When an O atom (neighbours Ga at 1.87 Å (which has 4 O), Zn at 2.02 Å (4 O), Zn at 2.05 Å (4 O), Ga at 2.13 Å (4 O); 2.53 Å from the defect) at an O vacancy holding two H (charge 0; as two H on metals; the missing O was bonded to 2 In, 1 Ga and 1 Zn; nearest metals Ga at 1.7 Å, Zn at 2.1 Å, In at 2.5 Å, In at 2.8 Å and Ga at 2.9 Å) in amorphous InGaZnO4 of low density (5.53 g/cm³) is calculated with HSE06 on r2SCAN geometries (remark: such values missed their lab check; a learned potential made the glass; the sign means little, as η is near 1), the NQCC C_Q for ¹⁷O is 2.84 MHz and the electric field gradient asymmetry parameter is 0.93.
We ran r2SCAN-D4//ωB97X-D3(BJ) on the gas-phase dissociative ionization e⁻ + TaCl3(OEt) → TaCl3⁺ + OEt + 2 e⁻ (remark: not checked against measurements; a structure keeps a stray imaginary mode) and found that its 0 K thermochemical threshold energy is 11.93 eV.